First-principles data

With ωB97M-V/SMD//B3LYP-D4, we obtain for the aqueous cleavage of the Si-N bond of Si(NHSiH3)(NH2)2-NH2 (a cluster model of silicon nitride) by HF2⁻ (3 further explicit waters, etchant at 1 mol/L, associative path) (remark: this method missed its lab check) a Gibbs free energy of the reactant complex relative to the separated reactants at 25 °C of 18.3 kJ/mol, a relative Gibbs energy of TS1 (Si-F formation, 25 °C, separated reactants taken as zero) of 27.4 kJ/mol, a Gibbs free energy of the intermediate (adduct) relative to the separated reactants at 25 °C of -25.0 kJ/mol, a ΔG of TS2 vs. separated reactants (Si–N cleavage, 25 °C) of -16.9 kJ/mol and a ΔG of the product complex vs. separated reactants (25 °C) of -33.9 kJ/mol. Calculations on the aqueous reaction of OH⁻ and N(CH3)4⁺ with Si(NH2)3-NH2 (a model cluster for Si3N4) that breaks the Si–N bond (3 further explicit waters, etchant at 1 mol/L, its parts already together, associative path) with ωB97M-V/C-PCM//B3LYP-D4 (remark: this method missed its lab check) yield a Gibbs free energy of the reactant complex relative to the separated reactants at 25 °C of 36.3 kJ/mol, a relative Gibbs energy of TS1 (Si-O formation, 25 °C, separated reactants taken as zero) of 62.0 kJ/mol, a relative free energy ΔG of the adduct IM1 at 25 °C (separated reactants taken as zero) of 50.1 kJ/mol, a relative free energy at 25 °C of the adduct formed as the second intermediate, with the sum of the isolated reactants set to zero of 20.9 kJ/mol, a G_rel of the 3rd TS (Si-N bond-breaking step, T = 25 °C, zero at isolated reactants) of 19.4 kJ/mol and a ΔG of the product complex vs. separated reactants (25 °C) of -35.8 kJ/mol. With LC-ωPBE-D3(BJ)/SMD//B3LYP-D4, we obtain for HF/HCl-induced Si–O scission in SiF3-OSi(OH)3 (a cluster mimicking SiO2) in aqueous medium (3 further explicit waters, etchant at 1 mol/L, its parts already together, associative path) (remark: this method missed its lab check) a Gibbs free energy of the reactant complex relative to the separated reactants at 25 °C of 14.1 kJ/mol, a Gibbs free energy of the first transition state (Si-F bond formation and H transfer) relative to the separated reactants at 25 °C of 31.2 kJ/mol, a relative free energy ΔG of the adduct IM1 at 25 °C (separated reactants taken as zero) of 12.2 kJ/mol, a ΔG(separated reactants → TS2) for Si–O bond formation with transfer of H at 25 °C of 34.3 kJ/mol, a relative free energy at 25 °C of the adduct formed as the second intermediate, with the sum of the isolated reactants set to zero of 28.9 kJ/mol and a relative Gibbs energy of intermediate 3 (adduct, 25 °C, separated reactants = 0) of 20.9 kJ/mol. With ωB97M-V/SMD//B3LYP-D4, we obtain for Si–O bond cleavage in Si(OSiH3)3-OSiH3 (a cluster model of SiO2) by HF in aqueous solution (3 further explicit waters, etchant at 1 mol/L, associative path) (remark: this method missed its lab check) a Gibbs free energy of the reactant complex relative to the separated reactants at 25 °C of 35.0 kJ/mol, a Gibbs free energy of the first transition state (Si-F bond formation and H transfer) relative to the separated reactants at 25 °C of 65.1 kJ/mol, a relative free energy ΔG of the adduct IM1 at 25 °C (separated reactants taken as zero) of 62.9 kJ/mol, a relative free energy at 25 °C of the adduct formed as the second intermediate, with the sum of the isolated reactants set to zero of 50.2 kJ/mol and a ΔG of the product complex vs. separated reactants (25 °C) of 30.0 kJ/mol. With ωB97M-V/SMD//B3LYP-D4, we obtain for the aqueous cleavage of the Ga-P bond of Ga(OH)2(H2O)-PH2 (a cluster model of GaP) by OH⁻ (6 further explicit waters, etchant at 1 mol/L, hydrolysis) (remark: this method missed its lab check; includes the metal's uptake of water; the metal may hold too few waters) a Gibbs free energy of the reactant complex relative to the separated reactants at 25 °C of -57.0 kJ/mol, a Gibbs energy of the first transition state relative to the separated reactants (Ga-P breaks, 25 °C) of 26.7 kJ/mol, a Gibbs energy of the intermediate relative to the separated reactants (with the bond broken and no new group other than water on the metal, 25 °C) of 18.6 kJ/mol and a ΔG of the product complex vs. separated reactants (25 °C) of -65.3 kJ/mol. Calculations on the aqueous cleavage of the Si-N bond of SiF-NH at a corner of the cage Si4(NH)6, whose other corners bear H (a cluster model of silicon nitride) by H3PO4 (3 further explicit waters, etchant at 1 mol/L, associative path) with ωB97M-V/C-PCM//B3LYP-D4 (remark: this method missed its lab check) yield a Gibbs free energy of the reactant complex relative to the separated reactants at 25 °C of 3.9 kJ/mol, a relative Gibbs energy of TS1 (Si-O formation, 25 °C, separated reactants taken as zero) of 34.8 kJ/mol, a relative free energy ΔG of the adduct IM1 at 25 °C (separated reactants taken as zero) of -13.5 kJ/mol, a relative free energy at 25 °C of the adduct formed as the second intermediate, with the sum of the isolated reactants set to zero of -14.4 kJ/mol and a ΔG of the product complex vs. separated reactants (25 °C) of -130.1 kJ/mol. With LC-ωPBE-D3(BJ)/SMD//B3LYP-D4, we obtain for acidic Ga–P hydrolysis (cluster: GaCl2(H2O)-PH2, model for: GaP, etchant: aq. H3O⁺) (3 further explicit waters, etchant at 1 mol/L, hydrolysis) (remark: this method missed its lab check; includes the metal's uptake of water; the metal may hold too few waters) a Gibbs free energy of the reactant complex relative to the separated reactants at 25 °C of 24.7 kJ/mol, a free energy of TS1 (H transfer) relative to isolated reactants at 25 °C of 47.1 kJ/mol, a free energy ΔG of the uncleaved intermediate (no group other than water added to the metal) measured from the separate reactants at 25 °C of 6.4 kJ/mol, a ΔG of TS2 vs. separated reactants (Ga–P cleavage, 25 °C) of 13.3 kJ/mol and a ΔG of the product complex vs. separated reactants (25 °C) of 2.0 kJ/mol. With ωB97M-V/C-PCM//B3LYP-D4, we obtain for Si-O bond breaking by acid hydrolysis (H3O⁺, aqueous) in the Si(CH3)3-OSiH3 cluster model of a low-dielectric-constant organosilicate (3 further explicit waters, etchant at 1 mol/L, direct path with no adduct) (remark: this method missed its lab check; probably too high, as the hydronium must stay beside the bond) a Gibbs free energy of the reactant complex relative to the separated reactants at 25 °C of 40.2 kJ/mol, an activation free energy with respect to the isolated reactants at 25 °C (Si–O scission with new Si–O bond formation and 2 H transfers) of 98.4 kJ/mol and a ΔG of the product complex vs. separated reactants (25 °C) of 53.9 kJ/mol.